crystal & space group & case & functional & remark & binding energy of the solute–vacancy pair (positive values mean binding) [eV] \\
\hline
RuTi & Pm-3m & vacancy-assisted palladium migration, on Ru's site, paired with a vacancy of Ru & optB86b-vdW on r2SCAN geometries & not checked against measurements & 0.10 \\
TiSi (titanium monosilicide) & Pnma & vacancy-assisted nickel migration, on Ti's site, paired with a vacancy of Ti, axes b < c < a & PBEsol on r2SCAN geometries & not checked against measurements & 0.35 \\
NbC (columbium carbide) & Fm-3m & vacancy-assisted yttrium migration, on Nb's site, paired with a vacancy of Nb & r2SCAN meta-GGA & not checked against measurements & -0.04 \\
Ru2Al3 & I4/mmm & vacancy-assisted tin migration, starting from Sn on Ru's site and a vacancy of Ru, whose lowest pair has Sn moved to Al's site & optB86b-vdW on r2SCAN geometries & not checked against measurements; the host rearranges differently round the pair and the lone vacancy & 0.55 \\
TiSi2 (titanium disilicide) & Cmcm & vacancy-assisted indium migration, on Si's site, paired with a vacancy of Si, axes a < c < b & optB86b-vdW on r2SCAN geometries & not checked against measurements & 0.21 \\
IrO2 (iridium(IV) oxide) & P42/mnm & vacancy-assisted scandium migration, on Ir's site, paired with a vacancy of Ir & RPBE on r2SCAN geometries & not checked against measurements & 0.02 \\
Nb4N3 & I4/mmm & Ge migration by the vacancy mechanism, on Nb's site, paired with a vacancy of Nb & r2SCAN meta-GGA & not checked against measurements & 0.43 \\
Ta2AlC & P63/mmc & vacancy-assisted magnesium migration, on Al's site, paired with a vacancy of Al & optB86b-vdW on r2SCAN geometries & not checked against measurements & -0.06 \\
Mo3Al & Pm-3n & vacancy-assisted yttrium migration, on Mo's site, paired with a vacancy of Mo & PBEsol on r2SCAN geometries & not checked against measurements & 1.62 \\
OsAl & Pm-3m & vacancy-assisted rhodium migration, on Os's site, paired with a vacancy of Os & RPBE on r2SCAN geometries & not checked against measurements & 0.12 \\
NiAl & Pm-3m & La migration by the vacancy mechanism, on Ni's site, paired with a vacancy of Ni & PBEsol on r2SCAN geometries & not checked against measurements; may not be converged with the cell's size; the host rearranges differently round the pair and the lone vacancy; in the lowest pair an atom of Al has filled the Ni vacancy and left its own site empty & 1.10 \\
Nb2N & P-31m & Mg migration by the vacancy mechanism, on Nb's site, paired with a vacancy of Nb & PBEsol on r2SCAN geometries & not checked against measurements & 0.10 \\
RhAl (rhodium aluminide) & Pm-3m & vacancy-assisted tin migration, on Al's site, paired with a vacancy of Al & optB86b-vdW on r2SCAN geometries & not checked against measurements & 0.41 \\
MoC (molybdenum monocarbide) & P-6m2 & vacancy-assisted lanthanum migration, on Mo's site, paired with a vacancy of Mo & RPBE on r2SCAN geometries & not checked against measurements; the host rearranges differently round the pair and the lone vacancy & 2.76 \\
Ti2CN & I41/amd & V_{Ti}-mediated Pt_{Ti} diffusion, an ordered alloy & r2SCAN meta-GGA & not checked against measurements & 0.55 \\
IrSi & Pnma & Hf migration by the vacancy mechanism, on Ir's site, paired with a vacancy of Ir, axes b < a < c & RPBE on r2SCAN geometries & not checked against measurements & 0.33 \\